PBEsol on HSE06 geometries gives the Sc_Si-Cl_C complex in 4H-silicon carbide (4H polytype, charge +1, spin 1/2, on the quasi-cubic site of C and the quasi-cubic site of Si, about Cs symmetry, nucleus: C with 4 Si at 1.87 to 1.89 Å, 4.37 Å from the atom with the most spin, mean of 2 alike) an isotropic ¹³C hyperfine coupling constant of 38.0 MHz, a dipolar ¹³C hyperfine coupling constant T (A∥ = a_iso + 2T) of 1.03 MHz and a N↑ − N↓ in the atom's Voronoi cell of 0.015 electrons.